Calculated properties

Calculations on an O atom (neighbours Ga at 1.81 Å (which has 5 O), Zn at 1.92 Å (4 O), Zn at 1.93 Å (4 O); 3.36 Å from the defect) at an O vacancy (charge 0; the missing O was bonded to 2 In and 1 Ga; nearest metals Ga at 1.2 Å, In at 1.8 Å, In at 2.6 Å, Ga at 3.3 Å and Zn at 3.6 Å) in low-density a-InGaZnO₄ model with ρ = 5.53 g·cm⁻³ with LAK on r2SCAN geometries (remark: such values missed their lab check; a learned potential made the glass; the sign means little, as η is near 1) yield an electric quadrupole coupling constant C_Q of the O-17 nucleus of 3.26 MHz and an electric-field-gradient (EFG) asymmetry η of 1.